Computed values

| formula | space group | theory | result |
|---|---|---|---|
| K3VMo3O13·2H2O | C2/m | r2SCAN meta-GGA | elastic constant (C44) 14.9 GPa; elastic constant (C55) 17.3 GPa; elastic constant (C66) 19.9 GPa; elastic constant (C15) -0.7 GPa; elastic constant (C25) 3.1 GPa; elastic constant (C35) -6.9 GPa |
| C12H12CdN10O2 | P21/c | r2SCAN+rVV10 | elastic constant (C11) 53.1 GPa; elastic constant (C12) 20.5 GPa; elastic constant (C13) 21.8 GPa; elastic constant (C22) 31.7 GPa; elastic constant (C23) 21.6 GPa; elastic constant (C33) 39.1 GPa |
| Na6VH8 | Fm-3m | r2SCAN meta-GGA | elastic constant (C11) 51.2 GPa; elastic constant (C12) 15.3 GPa; elastic constant (C44) 21.7 GPa |
| Pb2O3 (dilead trioxide) | Pnma | r2SCAN meta-GGA | elastic constant (C11) 186 GPa; elastic constant (C12) 90.6 GPa; elastic constant (C13) 102 GPa; elastic constant (C22) 185 GPa; elastic constant (C23) 103 GPa; elastic constant (C33) 174 GPa |
| CaYS2 | P4/mmm | r2SCAN meta-GGA | elastic constant (C11) 147 GPa; elastic constant (C12) 73.0 GPa; elastic constant (C13) 23.9 GPa; elastic constant (C33) 193 GPa; elastic constant (C44) 40.1 GPa; elastic constant (C66) 86.3 GPa |
| CaTi(PO4)2 | C2/c | r2SCAN meta-GGA | elastic constant (C46) 13.8 GPa |
| Nb2Ru | P-3m1 | r2SCAN meta-GGA | elastic constant (C11) 346 GPa; elastic constant (C12) 156 GPa; elastic constant (C13) 181 GPa; elastic constant (C33) 327 GPa; elastic constant (C44) 120 GPa; elastic constant (C14) 35.0 GPa |
| IrBiAs | P21/c | r2SCAN meta-GGA | elastic constant (C46) -24.1 GPa |